First-principles data

TaNbSi$_2$ (#187) | r2SCAN | in-plane ρ$_0$ × λ (⊥ c): 12.73 10⁻¹⁶ Ω m² | ρ$_0$ × λ (∥ c): 8.070 10⁻¹⁶ Ω m²
L12 HfRh$_3$, -2.4% biaxial strain parallel to (001) | r2SCAN | in-plane ρ$_0$ × λ (⊥ c): 7.108 10⁻¹⁶ Ω m² | ρ$_0$ × λ (∥ c): 7.650 10⁻¹⁶ Ω m² | strain energy E$_s$: 20.85 meV/atom | half-trace of the in-plane stress tensor (compression negative): -9.613 GPa
rock-salt lanthanum antimonide (#225), (001)-plane biaxial strain: -3%, cell clamped out of plane | PBE+D3 | in-plane ρ$_0$ × λ (⊥ c): 77.99 10⁻¹⁶ Ω m² | ρ$_0$ × λ (∥ c): 84.54 10⁻¹⁶ Ω m²
CaF2-type nickel disilicide, uniaxially strained by -2.25% along [001] | PBE | in-plane ρ$_0$ × λ (⊥ c): 12.29 10⁻¹⁶ Ω m² | ρ$_0$ × λ (∥ c): 13.50 10⁻¹⁶ Ω m² | strain energy E$_s$: 1.146 meV/atom | uniaxial stress (tension positive): -1.357 GPa
NiAs-type SnCu (#194), 4 GPa | PBEsol | in-plane ρ$_0$ × λ (⊥ c): 8.306 10⁻¹⁶ Ω m² | ρ$_0$ × λ (∥ c): 10.11 10⁻¹⁶ Ω m²
TiPd$_2$ (#139) | PBE | in-plane ρ$_0$ × λ (⊥ c): 9.170 10⁻¹⁶ Ω m² | ρ$_0$ × λ (∥ c): 21.68 10⁻¹⁶ Ω m²
VZr$_2$CN$_2$ (#156) | PBEsol | in-plane ρ$_0$ × λ (⊥ c): 11.46 10⁻¹⁶ Ω m² | ρ$_0$ × λ (∥ c): 15.81 10⁻¹⁶ Ω m² | Hill-averaged Poisson ratio: 0.240 | longitudinal wave speed c$_L$ in a polycrystal: 8.393 km s⁻¹ | polycrystalline shear wave velocity: 4.909 km s⁻¹ | Debye characteristic temperature from elastic data: 731.1 K
Pd$_2$AgSn (#187) | r2SCAN | in-plane ρ$_0$ × λ (⊥ c): 11.86 10⁻¹⁶ Ω m² | ρ$_0$ × λ (∥ c): 16.30 10⁻¹⁶ Ω m²
fcc niobium dihydride, uniaxial ε_[001] = +2.4%, ε$_⊥$ = 0 | r2SCAN | in-plane ρ$_0$ × λ (⊥ c): 8.643 10⁻¹⁶ Ω m² | ρ$_0$ × λ (∥ c): 7.635 10⁻¹⁶ Ω m² | strain energy E$_s$: 3.906 meV/atom | uniaxial stress (tension positive): 6.489 GPa
TaVW$_2$ (#123), in the TaNbW$_2$ lattice | PBEsol | in-plane ρ$_0$ × λ (⊥ c): 6.131 10⁻¹⁶ Ω m² | ρ$_0$ × λ (∥ c): 6.231 10⁻¹⁶ Ω m²
niobium carbide (#187), in the WC lattice | PBE | in-plane ρ$_0$ × λ (⊥ c): 6.508 10⁻¹⁶ Ω m² | ρ$_0$ × λ (∥ c): 7.087 10⁻¹⁶ Ω m²
Zr$_2$HfCN$_2$ (#139) | PBEsol | in-plane ρ$_0$ × λ (⊥ c): 8.945 10⁻¹⁶ Ω m² | ρ$_0$ × λ (∥ c): 12.33 10⁻¹⁶ Ω m² | Hill-averaged Poisson ratio: 0.217 | longitudinal wave speed c$_L$ in a polycrystal: 7.399 km s⁻¹ | polycrystalline shear wave velocity: 4.448 km s⁻¹ | Debye characteristic temperature from elastic data: 640.6 K
face-centered cubic gold, +1% biaxial strain parallel to (001) | PW91 | in-plane ρ$_0$ × λ (⊥ c): 8.715 10⁻¹⁶ Ω m² | ρ$_0$ × λ (∥ c): 8.826 10⁻¹⁶ Ω m² | half-trace of the in-plane stress tensor (compression negative): -0.037 GPa
AlB2-type niobium diboride, uniaxial ε_[0001] = +1%, ε$_⊥$ = 0 | PBEsol | in-plane ρ$_0$ × λ (⊥ c): 5.997 10⁻¹⁶ Ω m² | ρ$_0$ × λ (∥ c): 6.047 10⁻¹⁶ Ω m² | strain energy E$_s$: 1.306 meV/atom | uniaxial stress (tension positive): 4.650 GPa
Y2C (R-3m) | PBEsol | in-plane ρ$_0$ × λ (⊥ c): 14.60 10⁻¹⁶ Ω m² | ρ$_0$ × λ (∥ c): 35.22 10⁻¹⁶ Ω m²
Ta3Ru2Al (P4/mmm) | r2SCAN | in-plane ρ$_0$ × λ (⊥ c): 10.56 10⁻¹⁶ Ω m² | ρ$_0$ × λ (∥ c): 52.84 10⁻¹⁶ Ω m² | Hill-averaged Poisson ratio: 0.304 | longitudinal wave speed c$_L$ in a polycrystal: 4.961 km s⁻¹ | polycrystalline shear wave velocity: 2.633 km s⁻¹ | Debye characteristic temperature from elastic data: 346.0 K
RuNiSi$_4$ (#123) | r2SCAN | in-plane ρ$_0$ × λ (⊥ c): 11.20 10⁻¹⁶ Ω m² | ρ$_0$ × λ (∥ c): 18.34 10⁻¹⁶ Ω m² | Hill-averaged Poisson ratio: 0.360 | longitudinal wave speed c$_L$ in a polycrystal: 6.651 km s⁻¹ | polycrystalline shear wave velocity: 3.107 km s⁻¹ | Debye characteristic temperature from elastic data: 433.6 K
Ta$_2$MoN$_3$ (#174) | r2SCAN | in-plane ρ$_0$ × λ (⊥ c): 12.42 10⁻¹⁶ Ω m² | ρ$_0$ × λ (∥ c): 13.60 10⁻¹⁶ Ω m² | Hill-averaged Poisson ratio: 0.301 | longitudinal wave speed c$_L$ in a polycrystal: 6.370 km s⁻¹ | polycrystalline shear wave velocity: 3.396 km s⁻¹ | Debye characteristic temperature from elastic data: 504.7 K
lutetium (#194), +1% biaxial strain parallel to (0001) | r2SCAN | in-plane ρ$_0$ × λ (⊥ c): 15.59 10⁻¹⁶ Ω m² | ρ$_0$ × λ (∥ c): 6.041 10⁻¹⁶ Ω m² | strain energy E$_s$: 2.072 meV/atom | half-trace of the in-plane stress tensor (compression negative): 1.140 GPa
hcp Ag (P63/mmc), started as hcp | PBEsol | in-plane ρ$_0$ × λ (⊥ c): 7.934 10⁻¹⁶ Ω m² | ρ$_0$ × λ (∥ c): 8.743 10⁻¹⁶ Ω m² | total energy with respect to the face-centered cubic phase: 4.61 meV/atom
α-zirconium | PBE | in-plane ρ$_0$ × λ (⊥ c): 15.10 10⁻¹⁶ Ω m² | ρ$_0$ × λ (∥ c): 9.637 10⁻¹⁶ Ω m²
Heusler LiPd$_2$Ge, uniaxial ε_[001] = -3%, ε$_⊥$ = 0 | PBEsol | in-plane ρ$_0$ × λ (⊥ c): 7.482 10⁻¹⁶ Ω m² | ρ$_0$ × λ (∥ c): 8.193 10⁻¹⁶ Ω m² | strain energy E$_s$: 5.058 meV/atom | uniaxial stress (tension positive): -4.487 GPa
HfZrCO (#156), in the HfZrCN lattice | PBEsol | in-plane ρ$_0$ × λ (⊥ c): 33.23 10⁻¹⁶ Ω m² | ρ$_0$ × λ (∥ c): 12.56 10⁻¹⁶ Ω m²
IrPt (#187) | PBEsol | in-plane ρ$_0$ × λ (⊥ c): 5.123 10⁻¹⁶ Ω m² | ρ$_0$ × λ (∥ c): 3.808 10⁻¹⁶ Ω m²
CaCuO$_2$ (#123) | PBEsol | in-plane ρ$_0$ × λ (⊥ c): 12.26 10⁻¹⁶ Ω m² | ρ$_0$ × λ (∥ c): 838.4 10⁻¹⁶ Ω m²
NbAl2 (P6/mmm) | PBEsol | in-plane ρ$_0$ × λ (⊥ c): 12.15 10⁻¹⁶ Ω m² | ρ$_0$ × λ (∥ c): 10.06 10⁻¹⁶ Ω m²
fcc copper, -0.8% biaxial strain parallel to (001) | r2SCAN | in-plane ρ$_0$ × λ (⊥ c): 6.554 10⁻¹⁶ Ω m² | ρ$_0$ × λ (∥ c): 6.505 10⁻¹⁶ Ω m² | strain energy E$_s$: 0.639 meV/atom | half-trace of the in-plane stress tensor (compression negative): -1.046 GPa
rock-salt zirconium carbide, (001)-plane biaxial strain: +2.25%, cell clamped out of plane | PBEsol | in-plane ρ$_0$ × λ (⊥ c): 29.81 10⁻¹⁶ Ω m² | ρ$_0$ × λ (∥ c): 33.36 10⁻¹⁶ Ω m² | strain energy E$_s$: 22.44 meV/atom | half-trace of the in-plane stress tensor (compression negative): 11.85 GPa
AgIn$_3$ (#164) | PBEsol | in-plane ρ$_0$ × λ (⊥ c): 8.218 10⁻¹⁶ Ω m² | ρ$_0$ × λ (∥ c): 8.728 10⁻¹⁶ Ω m²
D022 hafnium trialuminide | PBEsol | in-plane ρ$_0$ × λ (⊥ c): 14.88 10⁻¹⁶ Ω m² | ρ$_0$ × λ (∥ c): 15.72 10⁻¹⁶ Ω m²
TaVN (#156), in the TaVC lattice | PBEsol | in-plane ρ$_0$ × λ (⊥ c): 10.26 10⁻¹⁶ Ω m² | ρ$_0$ × λ (∥ c): 9.742 10⁻¹⁶ Ω m²
VTiC (#160), in the ZrTiC lattice | r2SCAN | in-plane ρ$_0$ × λ (⊥ c): 9.343 10⁻¹⁶ Ω m² | ρ$_0$ × λ (∥ c): 10.14 10⁻¹⁶ Ω m²